Calculated properties

| Formula | Symmetry | System | Theory | Remark | Enthalpy of formation [eV atom⁻¹] |
|---|---|---|---|---|---|
| Mg$_3$AsCl$_3$ | Pm | - | PET-OMAD-S (machine-learned potential) | - | -1.3 |
| Pt$_3$BaSi | P4/nmm | - | HSE | - | -0.9 |
| SnH7N3O3 | P21/c | - | r²SCAN+D3(BJ) | - | -0.2 |
| TaTiSe$_4$ | C2/m | - | MS-PBEl | doubtful: it includes the strain energy of another functional's geometry | -0.9 |
| LaCu | P63/mmc | - | GGA-PBEsol | - | -0.1 |
| NaLi2AcBi2 | P-3m1 | - | HSE | - | -0.9 |
| C18H12AuS12 | P-1 | - | HSE06+D3(BJ) | - | 0.1 |
| Zr$_2$Hf$_3$N$_5$ | C2/m | - | GGA-PBEsol | - | -2.0 |
| Cu$_8$Mo | I4/mmm | - | MS-PBEl | doubtful: it includes the strain energy of another functional's geometry | 0.2 |
| Pt$_9$Fe$_7$ | I4/mmm | - | HSE | not the ground state | -0.5 |
| Nb$_3$CrC$_2$N$_2$ | P3m1 | - | r²SCAN | - | -0.6 |
| MoHf$_2$SiC$_4$ | P3m1 | P3m1 order with 30% unlike pairs | GGA-PBEsol | - | 0.1 |
| Al$_4$Co$_5$Si | P4/mmm | - | LDA | doubtful | -0.7 |
| CaPb$_2$NP | P4/mmm | - | GGA-PBEsol | - | 0.0 |
| Sn$_4$CdSe$_5$ | I4/m | - | rMS-RPBEl | - | -0.3 |
| Co$_2$Ni | Fd$\bar{3}$m | - | MACE-MPA-0 (machine-learned potential) | - | 0.2 |
| Au3TaS3Te | R3m | - | HSE | - | -0.4 |
| AgAuC$_4$P$_4$ | P2/c | - | GGA-PBEsol | - | 1.3 |
| In$_3$BP$_4$ | Amm2 | - | GGA-PBEsol | - | 0.0 |
| ZrFe$_2$SrO$_6$ | P4/mmm | - | TPSS | doubtful: it includes the strain energy of another functional's geometry | -2.0 |
| Hf$_3$GeO$_8$ | I$\bar{4}$2m | - | SevenNet-l3i5+D3(BJ) (machine-learned potential) | - | -3.1 |
| Al$_2$ZnCu$_3$ | P4/mmm | - | AM05 | doubtful: it includes the strain energy of another functional's geometry | -0.2 |
| AtBr$_2$F | Cmc2$_1$ | - | r²SCAN+D3(BJ) | - | -0.8 |
| NiZrO3 | R-3 | - | HSE | - | -2.6 |